DFT results

[LAK with a full core hole on r2SCAN geometries] amorphous multicomponent oxide with In, Ga and Zn cations in a mole ratio of 2:1:3, O atom (neighbours Zn at 2.02 Å (which has 5 O), Ga at 2.07 Å (5 O), In at 2.15 Å (5 O), In at 2.25 Å (6 O)), quenched sample no. 2, free of defects, convolved with a 1 eV broadening function, energies calibrated on the observed peak of ZnO (remark: such values missed their lab check; a learned potential made the glass): X-ray absorption onset E_onset at the O K edge (0.25 Mb criterion) = 531.74 eV, O K-edge absorption centroid position in the 528–548 eV window = 538.32 eV, O K-edge NEXAFS peak position (1st of 3) = 534.5 eV, energy position of oxygen K-edge XANES peak 2 of 3 = 537.9 eV, energy of the 3rd of 3 peaks in the O K-edge XAS spectrum = 541.3 eV
[r2SCAN with HSE06 band edges] Ga7AlAs8 (F-43m, no. 216), Cu atom occupying a Ga lattice site (CuGa), ordered alloy, Wyckoff position 4a, coordinated by 4 As at an average distance of 2.46 Å (remark: this method missed its lab check): q_max (stable charge states) = 0.00 e, minimum stable charge q_min = -2 e